Calculated properties

orthorhombic Cu<sub>8</sub>AuPd<sub>5</sub> (space group Amm2, no. 38), under 5 GPa | optB88-vdW | density of states within about 0.4 eV of the Fermi level 0.399 states/eV per atom
monoclinic AgAuPt<sub>7</sub>Pd<sub>2</sub> (space group Cm, no. 8), under biaxial strain of +1% in the (010) plane, other dimensions fixed | WC | density of states within about 0.4 eV of the Fermi level 1.346 states/eV per atom
monoclinic Al<sub>3</sub>GaN<sub>2</sub>As<sub>2</sub> (space group Cm, no. 8), -0.5% (010) biaxial strain | r2SCAN meta-GGA | energy relative to the unstrained cell 0.529 meV/atom | mean in-plane stress, positive in tension -1.047 GPa
monoclinic TaLaMg<sub>2</sub>O<sub>6</sub> (space group C2/m, no. 12) | HSE06 hybrid DFT | formation energy -2.98 eV/atom
rhombohedral OsPbF<sub>6</sub> (space group R-3m, no. 166) | SCAN+rVV10 (remark: doubtful: the run may have ended in a false, metastable or unconverged electronic or spin state) | computed band gap 0.00 eV
tetragonal Pb<sub>3</sub>ZnPd<sub>4</sub>Sr<sub>2</sub> (space group P-4m2, no. 115) | DFT (PBEsol) | density of states within about 0.2 eV of the Fermi level 0.507 states/eV per atom
W3Co4Ag (space group P3m1), on the lattice of Ti3Co4Ag | r2SCAN meta-GGA | magnetic moment 0.72 μB/atom
Bi₄SeSTe₄ (space group C2/m, #12), ordered C2/m structure with 100% unlike-atom pairs | rev-vdW-DF2 | formation energy -0.27 eV/atom
monoclinic AuCl<sub>3</sub> (space group P2<sub>1</sub>/c, no. 14), under +1.5% shear between [001] and [010] | r2SCAN+D3(BJ) | computed smallest direct gap 1.480 eV
monoclinic Ga<sub>2</sub>AgCuTa<sub>4</sub> (space group Pm, no. 6) | PET-OMat-S (machine-learned potential) | lowest optical phonon at the zone centre (negative if imaginary) 58.89 cm⁻¹
rhombohedral Zn<sub>4</sub>SSe<sub>2</sub>Te (space group R3m, no. 160) | r2SCAN meta-GGA | electron effective mass 0.14 m_e
orthorhombic Al<sub>2</sub>CoPt<sub>2</sub>MnTi<sub>2</sub> (space group C222, no. 21), ordered C222 structure | DFT (PBEsol) | density of states within about 0.4 eV of the Fermi level 0.614 states/eV per atom | spin polarisation near the Fermi level -7.66 % | largest spin moment on one atom 1.115 μB | energy relative to the P-4m2 order 0.856 meV/atom
monoclinic Ga<sub>2</sub>Se<sub>3</sub>S<sub>2</sub> (space group Cm, no. 8) | rev-vdW-DF2 | formation energy -0.39 eV/atom
tetragonal ZrAg<sub>2</sub>MgSe<sub>4</sub> (space group I-4, no. 82), +2.4% (001) biaxial strain | M06-SX | electron effective mass 0.66 m_e
cubic Zn<sub>4</sub>Pd<sub>7</sub>NiHf<sub>4</sub> (space group P-43m, no. 215) | r2SCAN+rVV10 | density of states within about 0.4 eV of the Fermi level 0.525 states/eV per atom
rhombohedral ScGe<sub>3</sub>O<sub>6</sub>H<sub>3</sub> (space group R3m, no. 160) | DFT-LDA (remark: doubtful) | hole mass (harmonic mean over directions) 4.082 m_e
orthorhombic Al<sub>2</sub>SiO<sub>5</sub> (space group Cmcm, no. 63) | HISS | electron effective mass 0.44 m_e
ScTaP2 (space group P4/mmm), on the lattice of ScZrP2 | r2SCAN meta-GGA | mean distance to the nearest neighbour 2.642 Å | mean distance from the Ta site to its 6 nearest neighbours 2.650 Å
Ca7Bi3O2 (space group I4/mmm), +2.4% biaxial strain in the (001) plane | r2SCAN+D3(BJ) | density of states within about 0.4 eV of the Fermi level 0.417 states/eV per atom | mean in-plane stress, positive in tension 1.643 GPa
rhombohedral Sb<sub>3</sub>Te<sub>4</sub> (space group R-3m, no. 166), under 4.5 GPa | mBEEF | density of states within about 0.2 eV of the Fermi level 0.463 states/eV per atom
orthorhombic AuYOTe (space group Cmme, no. 67), at the lattice parameters of YAuOSe | TASK | computed smallest direct gap 0.856 eV
tetragonal Zn<sub>2</sub>Co<sub>9</sub>Fe (space group P4/mmm, no. 123) | PET-OMat-S (machine-learned potential) | volume 11.3 Å³/atom
rhombohedral MnLa<sub>2</sub>ZnO<sub>6</sub> (space group R-3, no. 148) | optPBE-vdW | largest spin moment on one atom 2.700 μB
VCo2Ga (space group Fm-3m) | DFT-LDA | density of states within about 0.2 eV of the Fermi level 0.913 states/eV per atom | mean Fermi velocity 1.860 10⁵ m/s | spin polarisation near the Fermi level 21.95 % | largest spin moment on one atom 0.693 μB